First-principles data

At the GGA-PBEsol level, Zn3Mg2S4Se in R3m, no. 160 ((0001)-plane biaxial strain: +4.5%) shows a lattice parameter a of 4.087 angstrom, a lattice parameter c of 46.27 angstrom, a density of 3.364 g/cc, an average nearest-neighbor distance ⟨dNN⟩ of 2.381 angstrom, a minimum first-shell coordination distance d_min of Mg of 2.454 angstrom and a d_max from Mg to its first coordination shell of 2.590 angstrom.